[LDA on r²SCAN+rVV10 geometries] free-standing (001) slab of monoclinic (P21/c) ZrO2 with 6 cation layers, 2×1 lateral cell (54 Å²), no adsorbates, 2 substitutional Y at Zr sites and 1 V_O, dopants in the subsurface cation layer (remark: the same calculation in r2SCAN+rVV10 missed its lab check; includes a lasting rearrangement of the host; the doped film is only metastable with the dopants in the middle): segregation energy from the film's middle (negative if favorable) = -0.443 eV per Y